DFT results

r²SCAN+rVV10 predicts that a neutral Sb atom on Si's site in H-passivated Si(110) (1.25 nm² supercell) has a Hirshfeld charge of the Sb atom (in the top atomic layer) of 0.22 e, a Hirshfeld charge of the Sb atom (in the second atomic layer) of 0.14 e, a Hirshfeld charge of the Sb atom (in the third atomic layer) of 0.14 e, a Hirshfeld charge of the Sb atom (in the fourth atomic layer) of 0.14 e, a Hirshfeld charge of the Sb atom (in the sixth atomic layer) of 0.14 e and a Hirshfeld charge of the Sb atom (in the top atomic layer, without that site's H) of 0.07 e.